Calculated properties

GGA-PBEsol run on Ca-Ni-Co compound Ca₄NiCo₃ [Pmm2, #25] finished: calculated Eg = 0.00 eV
MS2 run on rock-salt ZrC [Fm-3m] finished: calculated Eg = 0.00 eV
HSE run on Mg-Cd-Y-Al compound MgCdY₆Al₄ [P4/mmm, #123], m/n superlattice, m = 1, n = 1 finished: calculated Eg = 0.00 eV
r²SCAN run on Hf-Al compound Hf₃Al [Pmmn, #59] finished: calculated Eg = 0.00 eV
revM11 run on sodium scandium sulfide NaScS₂ [P3m1, #156] finished: calculated Eg = 7.72 eV
HSE12 run on zinc selenide ZnSe [P4₂/mnm, #136] finished: calculated Eg = 2.84 eV; vs experimental value: ZnSe (F-43m): band gap 2.6 eV (0 K)
PBEsol+D3(BJ) run on Hg₂Cd₂S₂TeSe [R3m, #160], m/n superlattice, m = 2, n = 2 finished: calculated Eg = 0.00 eV
r²SCAN run on Mn-Fe-Pb compound Mn₂FePb₃ [Cmmm, #65] finished: calculated Eg = 0.00 eV
r²SCAN run on Sn₂Ge₂SeSTe₂ [Pm, #6] finished: calculated Eg = 0.63 eV
HSEsol run on cubic perovskite BaZrO₃ finished: calculated Eg = 4.61 eV; vs experimental value: band gap 5.3 eV (cubic perovskite)
r2SCAN+rVV10 run on zinc-blende GaSb [F-43m] finished: calculated Eg = 0.39 eV; vs experimental value: band gap 0.67 eV (zincblende, 300 K)
r2SCAN-L run on CrMoP2 [P-6m2], 4 + 4 superlattice finished: calculated Eg = 0.00 eV